Simulation summary

| Compound | System | Method | Remark | Result |
|---|---|---|---|---|
| tetragonal (P42/nmc) HfO2 with Sc on 3.12% of the cation sites and H on 1.56% of the anion sites | stress-free, one quasi-random Hf31ScO63H cell | HSE | the same calculation in r2SCAN+rVV10 missed its lab check; functionals disagree widely | mean static relative permittivity at constant strain 81.5; minimum principal value of the static relative permittivity tensor at fixed strain 17.5; middle principal static relative permittivity at fixed strain 112.6; ε_max^S (static, largest principal value) 114.5 |
| perovskite SrTiO3/CaZrO3 (110) superlattice | 1 and 1 cation planes in turn, stress-free, space group Ccc2, pseudocubic axes a ≤ b, single domain at 0 K and fixed strain | r2SCAN+rVV10 with PBEsol's Born charges and ε∞ | this method missed its lab check; the cell is polar, so this may be a frozen ferroelectric's response; omits the quantum motion that keeps real SrTiO3 non-polar | average total (electronic + ionic) dielectric constant 38.3; zero-frequency relative permittivity along the layer normal 48.5; static κ along the a axis 45.8; static permittivity εb 45.8; static permittivity εc 23.4 |